Simulation summary

| Formula | Symmetry | Case | Functional | Remark | Result |
|---|---|---|---|---|---|
| YIn7 | Fm-3m | neutral antisite In on the Y sublattice (In_Y), 32 atoms/cell | r²SCAN | - | density of states within about 0.4 eV of the Fermi energy 0.470 states/eV per atom |
| W2B | I4/mcm | Fe substituting for W, 6.25% Fe | BEEF-vdW | - | density of states within about 0.4 eV of the Fermi energy 0.536 states/eV per atom; spin polarisation in the vicinity of the Fermi level -7.83 %; total magnetic moment per cell 1.545 μB; maximum local spin moment 1.662 μB |
| Pd2Au7 | P-31m | substitutional In on the Au site (In_Au) (next to 6 Au and 6 Pd), sublattice concentration 1/21 | HISS | doubtful | density of states within about 0.4 eV of the Fermi energy 0.226 states/eV per atom |
| Mn2IrCo2NiGa2 | P-4m2 | - | PBEsol | - | density of states within about 0.4 eV of the Fermi energy 0.545 states/eV per atom; spin polarisation in the vicinity of the Fermi level 30.71 %; maximum local spin moment 3.067 μB |
| TaCrP | P31m | - | r²SCAN | - | density of states within about 0.4 eV of the Fermi energy 0.655 states/eV per atom |
| TaW4MoN6 | P3m1 | - | vdW-DF2 | - | density of states within about 0.4 eV of the Fermi energy 0.669 states/eV per atom |
| Sc8C3O | R-3m | Mo substituting for Sc (next to 3 C), 1 in 16 | HSE06 | - | density of states within about 0.4 eV of the Fermi energy 0.442 states/eV per atom |
| CrPdAu2 | P4/mmm | neutral Au-on-Pd antisite, 32-atom cell | r²SCAN | - | density of states within about 0.4 eV of the Fermi energy 0.570 states/eV per atom; spin polarisation in the vicinity of the Fermi level 73.18 %; total magnetic moment per cell 34.69 μB; maximum local spin moment 3.913 μB |
| In2Au2Sn | P-3m1 | substitutional Li on the Au site (Li_Au), sublattice concentration 1/12 | PBEsol | doubtful: it relaxed to a cell whose proportions differ from the given one's by over 8% | density of states within about 0.4 eV of the Fermi energy 0.406 states/eV per atom |
| Co3Ni3Si4 | Pmm2 | neutral Si-site vacancy (V_Si) (site 2 of 4), 30 atoms/cell | HSE06 | - | density of states within about 0.4 eV of the Fermi energy 0.255 states/eV per atom; spin polarisation in the vicinity of the Fermi level -2.87 %; total magnetic moment per cell 15.33 μB; maximum local spin moment 1.865 μB |
| CaCu6Sb4 | P3 | - | LDA | - | density of states within about 0.4 eV of the Fermi energy 0.373 states/eV per atom |
| Sc4Cu3Ag3 | Amm2 | - | r²SCAN+SOC | - | density of states within about 0.4 eV of the Fermi energy 0.604 states/eV per atom |